DFT results

B11 TiAu (P4/nmm), Zr substituting for Au, 1 in 16; r²SCAN+SOC; density of states N(E) averaged over approximately E_F ± 0.4 eV: 0.666 states/eV per atom
Ag3BiTe4 (No. 12), substitutional Sb impurity at the Te site (next to 4 Ag and 2 Bi), 1 in every 12 substituted; PBEsol; substitutional energy: 0.46 eV
Pt9Ti2Zn (No. 123), substitutional Co impurity at the Pt site (site 4 of 4), 1 in every 18 substituted; PBEsol; density of states N(E) averaged over approximately E_F ± 0.4 eV: 0.553 states/eV per atom; degree of spin polarisation around E_F: -12.58 %; total magnetization of the cell: 1.592 μB; max. atomic spin moment m_s: 1.322 μB
gahnite (zinc aluminate), substitutional As impurity at the Al site, 1 in every 16 substituted; r2SCAN; substitutional energy: 7.50 eV
ordered BaSe0.25S0.25Te0.5 (No. 25); r2SCAN; hole effective mass m_h* harmonically averaged over directions: 0.530 m_e; isotropic shear modulus μ (Hill approximation): 20.68 GPa; Hill Young's modulus E_H: 51.92 GPa; E_mix (ref. Ba2SeTe and Ba2STe, both Pmmn): 2.610 meV atom⁻¹; Poisson's ratio ν_H in the Hill approximation: 0.255; longitudinal sound speed in the polycrystalline material: 3.611 km s⁻¹
HfK2O6Te (No. 225), substitutional Nb impurity at the Hf site, 1 in every 4 substituted; r2SCAN; lattice parameter a: 8.028 Å; avg. dopant–NN distance (6 neighbors): 2.001 Å; volumetric strain based on volume per atom: 0.748 %
Cd5Se5TeZn (No. 1), substitutional Cl impurity at the Se site (site 2 of 5), 1 in every 10 substituted; optB88-vdW (remark: doubtful: it includes the strain energy of another functional's geometry); substitutional energy: 0.23 eV
MgLaZnIn2 (I-4m2), neutral Mg vacancy, 25-atom cell, from the pure elements; PBEsol; energy of formation: 0.35 eV
FrPbCO3F (P-6m2); PET-MAD-S 1.6 (machine-learned potential); elastic modulus C11: 52.96 GPa; elastic modulus C12: 57.49 GPa; elastic modulus C13: 29.40 GPa; elastic modulus C33: 73.23 GPa; elastic modulus C44: 15.61 GPa
Co3Rh (No. 166); PBEsol; ΔE_f: 0.09 eV per atom
Al2O6SrTi (No. 15); MACE-MPA-0 (machine-learned potential); lowest q = 0 optical phonon frequency ν_opt (minus sign if imaginary): -34.74 cm^-1
AsCa2I (No. 166), (11-20) surface, 8.7 Å slab; AM05; calculated E_gap: 1.65 eV